Computed values

BiI30IrSb4Sc4 [P1, no. 1], point defect Mg_Sc by the study of a defect (r2SCAN+rVV10, along one configuration coordinate) -> Huang-Rhys factor of the defect 13.8, acceptor-related photoluminescence bandwidth (room temperature) 0.27 eV
Ac2HfMgTe6 [P21/c, no. 14] by HSE06 -> computed Eg (direct) 1.17 eV
Th2Ir2Pt4Ga [C2] by r2SCAN -> magnetic moment 0.0 μB/atom
Co26KNi [P-3, no. 147] by r2SCAN -> maximum local magnetic moment 1.98 μ_B, saturation magnetic polarisation Js 1.58 T, absolute DOS spin polarization at EF 61 %, energetic preference for ferromagnetism over the lowest-lying alternative ordering 18 meV per magnetic atom
Tc2TiV2 [I4/mmm, no. 139], (110) facet by r2SCAN -> surface energy σ 2.9 J/m2
LiMnPd14S16 [Cm, no. 8] by r2SCAN -> mean atomic volume 18 Å³ per atom
Cs2AcF5 [Pnma] by r2SCAN -> calculated density 5.38 g cm⁻³, E_compound − E_competing phases 15 meV atom⁻¹, atomisation energy per atom 4.88 eV atom⁻¹
Pt2RhSi [Cmcm, no. 63], (001) facet by r2SCAN -> vacuum work function 5.0 eV